Computed values

With DFT-PBE, we obtain for rhombohedral Cr2S3 a maximum local magnetic moment of 2.45 μ_B, a saturation magnetization of 0.00 T and an energy advantage of parallel spin alignment over the best alternative arrangement of -72 meV per magnetic atom. In experiments on it, the ordered moment is 1.36 μB (β, for Cr, 4.2 K, Cr II site).